Computed values

DFT (r2SCAN) gives monoclinic In₄Zn₂Sr₃ [C2/m] a Drude plasma frequency of 3.31 eV, a Fermi velocity v_F (rms) of 5.51 ×10⁵ m/s, a ρ·λ of 26.6 ×10⁻¹⁶ Ω m², an ω_p,min of 2.78 eV, a highest plasma frequency ω_p in any direction of 3.80 eV and a resistivity–mean free path product along the best axis of 20.5 ×10⁻¹⁶ Ω m².

r2SCAN+rVV10 predicts that BaTe6 [P21/m] has a Drude plasma frequency of 3.42 eV, a Fermi velocity v_F (rms) of 7.79 ×10⁵ m/s, a ρ·λ of 37.1 ×10⁻¹⁶ Ω m², an ω_p,min of 0.56 eV, a highest plasma frequency ω_p in any direction of 4.30 eV and a resistivity–mean free path product along the best axis of 23.7 ×10⁻¹⁶ Ω m².

DFT (r2SCAN) predicts that monoclinic Cu₈K₃Se₆ [C2/m] has a Drude plasma frequency of 1.55 eV, a Fermi velocity v_F (rms) of 2.39 ×10⁵ m/s, a ρ·λ of 51.7 ×10⁻¹⁶ Ω m², an ω_p,min of 0.49 eV, a highest plasma frequency ω_p in any direction of 2.22 eV and a resistivity–mean free path product along the best axis of 27.6 ×10⁻¹⁶ Ω m².

DFT (r2SCAN) gives MgCo3Al2 [P4/mmm] a Drude plasma frequency of 4.16 eV, a Fermi velocity v_F (rms) of 4.98 ×10⁵ m/s, a ρ·λ of 14.6 ×10⁻¹⁶ Ω m², an ω_p,min of 3.56 eV, a highest plasma frequency ω_p in any direction of 4.43 eV and a resistivity–mean free path product along the best axis of 12.8 ×10⁻¹⁶ Ω m².

DFT (r2SCAN) predicts that tetragonal Rh₃Nb₂Mg [P4/mmm] has a Drude plasma frequency of 5.57 eV, a Fermi velocity v_F (rms) of 4.74 ×10⁵ m/s, a ρ·λ of 8.32 ×10⁻¹⁶ Ω m², an ω_p,min of 4.95 eV, a highest plasma frequency ω_p in any direction of 5.86 eV and a resistivity–mean free path product along the best axis of 7.37 ×10⁻¹⁶ Ω m².

r2SCAN+rVV10 predicts that La6SiSb2Te3 [C2/m] has a Drude plasma frequency of 3.21 eV, a Fermi velocity v_F (rms) of 6.08 ×10⁵ m/s, a ρ·λ of 29.7 ×10⁻¹⁶ Ω m², an ω_p,min of 3.09 eV, a highest plasma frequency ω_p in any direction of 3.35 eV and a resistivity–mean free path product along the best axis of 27.6 ×10⁻¹⁶ Ω m².

DFT (r2SCAN) gives monoclinic RuYSi₂ [P2₁/m] a Drude plasma frequency of 3.79 eV, a Fermi velocity v_F (rms) of 5.17 ×10⁵ m/s, a ρ·λ of 19.5 ×10⁻¹⁶ Ω m², an ω_p,min of 2.89 eV, a highest plasma frequency ω_p in any direction of 4.26 eV and a resistivity–mean free path product along the best axis of 16.0 ×10⁻¹⁶ Ω m².

DFT (r2SCAN) predicts that monoclinic NbInNiSe₃ [P2₁/m] has a Drude plasma frequency of 0.61 eV, a Fermi velocity v_F (rms) of 1.78 ×10⁵ m/s, a ρ·λ of 262 ×10⁻¹⁶ Ω m², an ω_p,min of 0.37 eV, a highest plasma frequency ω_p in any direction of 0.89 eV and a resistivity–mean free path product along the best axis of 132 ×10⁻¹⁶ Ω m².

DFT (r2SCAN) predicts that LaNiZr2N4 [Cmcm] has a Drude plasma frequency of 2.03 eV, a Fermi velocity v_F (rms) of 2.82 ×10⁵ m/s, a ρ·λ of 36.5 ×10⁻¹⁶ Ω m², an ω_p,min of 1.20 eV, a highest plasma frequency ω_p in any direction of 2.35 eV and a resistivity–mean free path product along the best axis of 27.2 ×10⁻¹⁶ Ω m².

DFT (r2SCAN) predicts that monoclinic AuRu₃La₆ [P2₁/m] has a Drude plasma frequency of 1.93 eV, a Fermi velocity v_F (rms) of 2.52 ×10⁵ m/s, a ρ·λ of 36.3 ×10⁻¹⁶ Ω m², an ω_p,min of 1.84 eV, a highest plasma frequency ω_p in any direction of 2.09 eV and a resistivity–mean free path product along the best axis of 31.3 ×10⁻¹⁶ Ω m².

DFT (r2SCAN) gives Ca5In2Sb [I4/mcm] a Drude plasma frequency of 1.74 eV, a Fermi velocity v_F (rms) of 2.36 ×10⁵ m/s, a ρ·λ of 42.1 ×10⁻¹⁶ Ω m², an ω_p,min of 1.59 eV, a highest plasma frequency ω_p in any direction of 1.99 eV and a resistivity–mean free path product along the best axis of 37.0 ×10⁻¹⁶ Ω m².

DFT (r2SCAN) predicts that tetragonal Y₅Si₂B₈ [P4/mbm] has a Drude plasma frequency of 2.70 eV, a Fermi velocity v_F (rms) of 3.64 ×10⁵ m/s, a ρ·λ of 27.0 ×10⁻¹⁶ Ω m², an ω_p,min of 2.37 eV, a highest plasma frequency ω_p in any direction of 2.85 eV and a resistivity–mean free path product along the best axis of 25.0 ×10⁻¹⁶ Ω m².

DFT (r2SCAN) predicts that monoclinic CoBa₃C₄ [C2/m] has a Drude plasma frequency of 1.65 eV, a Fermi velocity v_F (rms) of 2.43 ×10⁵ m/s, a ρ·λ of 48.1 ×10⁻¹⁶ Ω m², an ω_p,min of 1.14 eV, a highest plasma frequency ω_p in any direction of 1.91 eV and a resistivity–mean free path product along the best axis of 37.0 ×10⁻¹⁶ Ω m².

DFT (r2SCAN) gives monoclinic Au₃RhMg₆ [P2₁/m] a Drude plasma frequency of 4.90 eV, a Fermi velocity v_F (rms) of 7.54 ×10⁵ m/s, a ρ·λ of 16.4 ×10⁻¹⁶ Ω m², an ω_p,min of 3.92 eV, a highest plasma frequency ω_p in any direction of 5.97 eV and a resistivity–mean free path product along the best axis of 11.7 ×10⁻¹⁶ Ω m².

DFT (r2SCAN) gives orthorhombic Ga₃Ta [Imm2] a Drude plasma frequency of 6.51 eV, a Fermi velocity v_F (rms) of 8.23 ×10⁵ m/s, a ρ·λ of 10.5 ×10⁻¹⁶ Ω m², an ω_p,min of 5.84 eV, a highest plasma frequency ω_p in any direction of 6.88 eV and a resistivity–mean free path product along the best axis of 8.71 ×10⁻¹⁶ Ω m².

DFT (r2SCAN) gives trigonal FeMnGe [P-3m1] a Drude plasma frequency of 4.05 eV, a Fermi velocity v_F (rms) of 3.81 ×10⁵ m/s, a ρ·λ of 12.5 ×10⁻¹⁶ Ω m², an ω_p,min of 3.29 eV, a highest plasma frequency ω_p in any direction of 4.38 eV and a resistivity–mean free path product along the best axis of 10.7 ×10⁻¹⁶ Ω m².

DFT (r2SCAN) predicts that ZrMnAl5 [P4/mmm] has a Drude plasma frequency of 2.81 eV, a Fermi velocity v_F (rms) of 4.12 ×10⁵ m/s, a ρ·λ of 27.7 ×10⁻¹⁶ Ω m², an ω_p,min of 2.27 eV, a highest plasma frequency ω_p in any direction of 3.67 eV and a resistivity–mean free path product along the best axis of 17.3 ×10⁻¹⁶ Ω m².

DFT (r2SCAN) gives Ti6MoGa [P-6m2] a Drude plasma frequency of 3.06 eV, a Fermi velocity v_F (rms) of 2.54 ×10⁵ m/s, a ρ·λ of 14.5 ×10⁻¹⁶ Ω m², an ω_p,min of 2.47 eV, a highest plasma frequency ω_p in any direction of 3.32 eV and a resistivity–mean free path product along the best axis of 13.1 ×10⁻¹⁶ Ω m².

DFT (r2SCAN) gives Pd9Cu2Bi [P4/mmm] a Drude plasma frequency of 3.09 eV, a Fermi velocity v_F (rms) of 2.58 ×10⁵ m/s, a ρ·λ of 16.8 ×10⁻¹⁶ Ω m², an ω_p,min of 2.79 eV, a highest plasma frequency ω_p in any direction of 3.23 eV and a resistivity–mean free path product along the best axis of 15.7 ×10⁻¹⁶ Ω m².

r2SCAN+rVV10 gives tetragonal ZnCoSrP [P4/nmm] a Drude plasma frequency of 5.02 eV, a Fermi velocity v_F (rms) of 6.84 ×10⁵ m/s, a ρ·λ of 15.3 ×10⁻¹⁶ Ω m², an ω_p,min of 2.31 eV, a highest plasma frequency ω_p in any direction of 5.93 eV and a resistivity–mean free path product along the best axis of 11.4 ×10⁻¹⁶ Ω m².

DFT (r2SCAN) gives AgZnGa2 [P4/mmm] a Drude plasma frequency of 9.85 eV, a Fermi velocity v_F (rms) of 14.3 ×10⁵ m/s, a ρ·λ of 7.55 ×10⁻¹⁶ Ω m², an ω_p,min of 9.43 eV, a highest plasma frequency ω_p in any direction of 10.06 eV and a resistivity–mean free path product along the best axis of 7.18 ×10⁻¹⁶ Ω m².

DFT (r2SCAN) predicts that trigonal Al₈ScLa₃ [P3m1] has a Drude plasma frequency of 3.25 eV, a Fermi velocity v_F (rms) of 3.66 ×10⁵ m/s, a ρ·λ of 18.6 ×10⁻¹⁶ Ω m², an ω_p,min of 3.16 eV, a highest plasma frequency ω_p in any direction of 3.44 eV and a resistivity–mean free path product along the best axis of 16.4 ×10⁻¹⁶ Ω m².

r2SCAN+rVV10 gives monoclinic BiSbAs [Cm] a Drude plasma frequency of 1.24 eV, a Fermi velocity v_F (rms) of 5.21 ×10⁵ m/s, a ρ·λ of 177 ×10⁻¹⁶ Ω m², an ω_p,min of 1.09 eV, a highest plasma frequency ω_p in any direction of 1.43 eV and a resistivity–mean free path product along the best axis of 136 ×10⁻¹⁶ Ω m².

r2SCAN+rVV10 predicts that monoclinic La₂CaSrS₄ [P2/m] has a Drude plasma frequency of 3.81 eV, a Fermi velocity v_F (rms) of 5.88 ×10⁵ m/s, a ρ·λ of 20.9 ×10⁻¹⁶ Ω m², an ω_p,min of 3.33 eV, a highest plasma frequency ω_p in any direction of 4.10 eV and a resistivity–mean free path product along the best axis of 18.5 ×10⁻¹⁶ Ω m².